{"formula": "shcherbinaite (V2O5)", "lab value": "formation enthalpy = -1600 kJ/mol (298 K)", "xc": "r2SCAN+rVV10", "formation energy [eV/atom]": -2.49}
{"formula": "pyrite-type PtBi2", "xc": "r2SCAN+rVV10", "net magnetic moment [μB/atom]": 0.00}
{"formula": "Ti3W (10-2) surface", "sg": "No. 11", "xc": "DFT-r2SCAN", "surface energy [J/m2]": 2.00}
{"formula": "Pd5TlAs", "sg": "No. 123", "xc": "DFT-r2SCAN", "volume [Å³/atom]": 16.5}